Calculated properties

crystal, space group, case, functional, remark, result
triclinic CuPSe5Ti, #2, "V_Cu center, most favourable growth environment for this defect, position 2i, (x, y, z) = (0.04, 0.35, 0.37)", r2SCAN+rVV10 with HSE06 band edges, further charges may be stable, defect formation enthalpy with the Fermi energy at midgap 0.41 eV
Ruddlesden–Popper Ba3O7Sn2, -, Al_Sn center, HSE06, -, acceptor level (-1/0) above Ev 0.97 eV; acceptor level (-1/0) below Ec 2.57 eV
CuAu-type In0.5Ga0.5As, -, "H_i-Si_Ga associate, alloy with ordered site occupancy", HSE06, shallow levels aren't counted, most negative thermodynamically stable charge state 0 e
(010) orthorhombic C4GaZr6 surface, #63, "terminated by 2 Zr, with Ga beneath", r2SCAN, -, half the trace of the surface stress tensor (tensile positive) -0.1 N/m
(101) tetragonal AgCuGa2Se4 surface, #82, "Se-terminated, with Ga, Se and Ga beneath, from the bulk band edges", r2SCAN, -, ionization potential (IP) 5.35 eV
tetragonal Ba5FSb3, #140, "Ba vacancy diffusion, ion charge: 2, path: the easiest", r2SCAN+rVV10 on a learned potential's paths, -, activation barrier for hopping 0.74 eV
monoclinic O8Sr2Ti3, #12, "Cr_Ti center, Wyckoff site 4h, x = 0, y = 0.27, z = 0.5", r2SCAN with HSE06 band edges, -, double donor level (+1/+2) above Ev 1.50 eV; double donor level (+1/+2) below Ec 2.99 eV; donor level (0/+1) above Ev 2.00 eV; donor level (0/+1) below Ec 2.50 eV; acceptor level (-1/0) above Ev 2.32 eV; acceptor level (-1/0) below Ec 2.17 eV
4H-SiC, P63mc, F on C's site next to a vacancy of C, HSE06, -, triple donor level (+2/+3) above Ev 0.96 eV; triple donor level (+2/+3) below Ec 2.18 eV; double donor level (+1/+2) above Ev 1.24 eV; double donor level (+1/+2) below Ec 1.90 eV; donor level (0/+1) above Ev 2.13 eV; donor level (0/+1) below Ec 1.01 eV
(102) tetragonal ordered CdTe0.5Se0.5 surface, #122, "Cd-terminated, with Cd2Te2Se2 beneath, from the bulk band edges", r2SCAN+rVV10, -, ionization potential (IP) 5.71 eV
tetragonal AgAl3As2Se2, #115, "Se_Al center, Wyckoff position 1d (0, 0, 0.5)", r2SCAN with HSE06 band edges, -, zero-phonon line (ZPL) for hole capture at q = -1 1.12 eV; lattice relaxation energy for hole capture by the -1 charge state 0.24 eV; mean phonon energy of the q → q + 1 hole-capture transition with q = -1 23 meV; lower bound on the Huang–Rhys factor S for hole capture in charge state -1 10.2; classical hole capture barrier (q = -1) 0.83 eV; PL band maximum ħω_max for radiative capture of a VBM hole in charge state -1 0.88 eV
P2S7, P21/c, "F on S's site, site 4e at 0.45 0.1 0.62, in the growth that favours it most", r2SCAN+rVV10 with HSE06 band edges, -, formation energy at the VBM for charge state +1 -0.16 eV; formation energy at the VBM for charge state 0 1.60 eV; formation energy at the VBM for charge state -1 3.12 eV
A15 CoV3, -, "neutral Vac_V center, vanadium chemical potential at its upper limit", r2SCAN, -, ΔEf 3.26 eV
monoclinic ordered Cd0.5Zn0.5Te, #8, "V_Te center, Wyckoff site 2a, x = 0.31, y = 0, z = 0.32", DD-RSH-CAM, further charges may be stable, transition level (0/+2) above Ev 1.01 eV; transition level (0/+2) below Ec 1.27 eV
(001) monoclinic Ca2GaPd2 surface, #15, "terminated by a half layer of Ga, with Ca beneath", r2SCAN, -, surface formation energy 1.07 J m-2
(001) tetragonal GaLa2Ni4P3 surface, #115, "terminated by a half layer of Ni, with La beneath and, on the other side, terminated by a half layer of Ni, with GaP beneath", r2SCAN, -, mean surface excess energy per unit area 1.57 J m-2; mean tensile surface stress τ (in-plane average) 2.5 N/m
(20-1) monoclinic As3Ge2Si surface, #12, "As-terminated, with As and As beneath, from the bulk band edges", r2SCAN+rVV10, -, conduction band minimum below the vacuum level 4.12 eV